First-principles data

LuY2Mg3N3O3 in C2/m, no. 12; PBEsol; formation energy: -2.18 eV per atom
C6H8N10O10 in P-1, +1% biaxial strain in the (001) plane; rVV10 (remark: doubtful); hole effective mass m_h* harmonically averaged over directions: 2.819 m₀
RuRh8 in I4/mmm, -1% biaxial strain in the (001) plane; PBEsol; electronic density of states near the Fermi level (within about 0.2 eV): 1.087 states/eV per atom; total energy per atom referenced to zero strain: 4.705 meV per atom; mean in-plane stress σ_∥ (positive = tensile): -5.403 GPa
ordered Mg0.5Hg0.5Se0.5Te0.5 in Pmm2, no. 25; GW (G0W0 from PBE); calculated direct band gap: 0.987 eV
MgP2O6 in C2/m, no. 12; CHGNet 0.3.0+D3(BJ) (machine-learned potential); wavenumber of the lowest-lying optical phonon at the Brillouin zone centre (negative if imaginary): -396.0 cm^-1
SnFe4Ti3 in P4/mmm, no. 123; PBEsol; cell volume per atom: 12.9 A^3/atom
NbWAl6 in C2/m; rev-vdW-DF2; electronic density of states near the Fermi level (within about 0.2 eV): 0.429 states/eV per atom
Sn2CdS3 in I4/mmm, no. 139, I4/mmm ordering; TASK; electronic density of states near the Fermi level (within about 0.4 eV): 0.035 states/eV per atom
Cu2Ta in Immm, no. 71; PET-OMat-S (machine-learned potential) (remark: doubtful: it relaxed to a cell whose proportions differ from the given one's by over 8%); cell volume per atom: 14.0 A^3/atom
Ru3Hf3GeSi2 in P-62m, no. 189; r²SCAN; electronic density of states near the Fermi level (within about 0.2 eV): 0.405 states/eV per atom
MoSi7C8 in P3m1, no. 156; PET-OMat-S (machine-learned potential); single-crystal elastic constant C44: 94.24 GPa; isotropic Poisson ratio (VRH): 0.240; polycrystalline longitudinal elastic wave velocity v_l: 10.13 km/s; aggregate shear-wave velocity V_S: 5.927 km/s; Θ_D (elastic): 886.3 K
Al2PtEu in R-3m, no. 166; HSE12s; cell volume per atom: 22.6 A^3/atom
LuScH2Br4 in P-6m2; r2SCAN+D3(BJ); cell volume per atom: 20.1 A^3/atom
TaSi3C2Ge2 in P-4m2, no. 115; r²SCAN (remark: doubtful); electronic density of states near the Fermi level (within about 0.2 eV): 0.340 states/eV per atom
Na2PbGeO4 in I222, no. 23; r²SCAN; hole effective mass m_h* harmonically averaged over directions: 1.272 m₀
Xe in Im-3m, no. 229, at a pressure of 1.5 GPa; r2SCAN+rVV10; cell volume per atom: 48.3 A^3/atom
Cu5In2Sn in I4/mmm, on the lattice of Ag5In2Sn; PBEsol (remark: doubtful); electronic density of states near the Fermi level (within about 0.2 eV): 0.367 states/eV per atom
TlMg5Ag4 in P4/mmm, no. 123, biaxially strained by +4.5% in the (001) plane; HSE06; calculated band gap: 0.00 eV
Rb2LaLuTe4 in P2/m; PBEsol; hole effective mass m_h* harmonically averaged over directions: 0.374 m₀; G_H: 16.47 GPa; E_Hill: 41.48 GPa; isotropic Poisson ratio (VRH): 0.259; polycrystalline longitudinal elastic wave velocity v_l: 3.023 km/s
WS2, two-dimensional structure, biaxially strained in plane by -1%; PET-OMat-S (machine-learned potential); wavenumber of the lowest-lying optical phonon at the Brillouin zone centre (negative if imaginary): 288.8 cm^-1
AlCdH5 in Immm, no. 71; optB88-vdW; wavenumber of the lowest-lying optical phonon at the Brillouin zone centre (negative if imaginary): -181.0 cm^-1
CrAlCa2F10 in P-1, no. 2; SCAN0; calculated band gap: 7.29 eV
Mo3NP in Cmcm, no. 63; BEEF-vdW (remark: doubtful: it includes the strain energy of another functional's geometry); formation energy: -0.27 eV per atom
C6H12N2PdS4 in P-1, at 3 GPa; EV93; calculated direct band gap: 2.427 eV